Calculated properties

beta-Li3PO4 in Pmn21, +2.4% uniaxial strain along [001] | PBEsol | CBM effective mass 0.61 mₑ
V2WGe6 in C222, #21 | PBE | heat of formation -0.07 eV/atom
Bi2RuTiO6 in R-3, #148 | WC (remark: doubtful: the gap is so narrow that the bands may be inverted) | harmonic mean of the directional hole effective masses 1.570 mₑ
Pb2SnSSe2 in Immm, #71 | PET-OMat-S (machine-learned potential) | minimum optical phonon frequency ω_min at the Γ point (imaginary modes negative) -99.47 cm⁻¹
W3TeO12 in Pmm2, #25 | r²SCAN | mean atomic volume 13.7 Å^3/atom
PdGe in P213, #198 | revTPSS | near-Fermi-level density of states (DOS, window half-width ≈ 0.2 eV) 0.325 states/eV per atom
SrTiO3 in R3m, #160, lattice parameters set to BaTiO3 values | GW (G0W0@PBE) | theoretical E_gap 4.03 eV; vs lab value: unstrained SrTiO3 (cubic perovskite): band gap = 3.3 eV (stated as direct at zone centre)
Ba3ZrSn2O9 in P4/mmm, +1.2% biaxial strain in the (001) plane | rigid-ion Morse (force field) | E_strained − E_unstrained 4.141 meV per atom | mean in-plane stress σ∥ (positive = tensile) 3.781 GPa
Ag3CuAl8 in C222, #21, +1.6% equibiaxial strain in (001), other strain components zero | PBE (remark: doubtful) | near-Fermi-level density of states (DOS, window half-width ≈ 0.4 eV) 0.342 states/eV per atom | E_strained − E_unstrained 5.152 meV per atom
Cs2Se in P63/mmc, #194 | PBE | theoretical E_gap 1.81 eV
PbSnTe2 in Pmma, -0.5% biaxial strain in the (001) plane | PBE | theoretical E_gap 0.00 eV
Mg2CdZnO4 in P4/mmm, #123 | optB88-vdW | heat of formation -2.16 eV/atom
HfMoP2 in Imm2, #44, -1.6% axial strain in the [001] direction | SevenNet-0 (machine-learned potential) (remark: doubtful: it relaxed to a cell whose proportions differ from the given one's by over 8%) | mean atomic volume 16.1 Å^3/atom
SrCaHf2O6 in P4mm, #99 | r²SCAN (remark: doubtful) | harmonic mean of the directional hole effective masses 1.771 mₑ
tetragonal Ta5Si3, ε_biax = -0.5% in the (110) plane | r²SCAN | a-axis length 6.526 Å | c-axis lattice parameter 11.81 Å | crystal density 13.06 g/cm³ | average nearest-neighbor distance 2.552 Å | d_min(Ta–first shell) 2.555 Å | d_max from Ta to its first coordination shell 3.199 Å; vs lab value: unstrained Ta5Si3 (T1, tetragonal, I4/mcm): a = 9.82 Å; unstrained Ta5Si3 (β, Si3W5 type, I4/mcm): density = 13.3 g/cm³
MgZn2O3 in P-3m1, #164, ε_biax = +4.5% in the (0001) plane | PBE+D3(BJ) | mean atomic volume 10.3 Å^3/atom
ordered Cd0.25Zn0.75Te in Pm, #6 | PBE+D3 | theoretical direct gap Eg,dir 1.081 eV
CdHg2Zn3Se6 in Cm, #8 | SevenNet-l3i5+D3(BJ) (machine-learned potential) | minimum optical phonon frequency ω_min at the Γ point (imaginary modes negative) 15.94 cm⁻¹
hexagonal WN in P-6m2, #187 | LAK | near-Fermi-level density of states (DOS, window half-width ≈ 0.2 eV) 0.518 states/eV per atom | avg. Fermi velocity vF 7.042 10⁵ m/s
theta-TaN in P-6m2, +3% biaxial strain in the (0001) plane | SevenNet-0 (machine-learned potential) (remark: without LO-TO splitting) | ω_max(Γ) 487 cm⁻¹
LiPdGa2 in Fm-3m | r²SCAN (remark: without LO-TO splitting) | ω_max(Γ) 354 cm⁻¹
Sr2HfZrO6 in Pmma, #51 | PBE | CBM effective mass 0.62 mₑ
WMoS2Se2 in P3m1, #156, ε_biax = -0.75% in the (0001) plane | GFN1-xTB (tight binding) (remark: doubtful) | CBM effective mass 1.00 mₑ
GaBPSb in P3m1, #156, ε_biax = +1.6% in the (10-10) plane | GW (G0W0@PBE) | theoretical E_gap 1.00 eV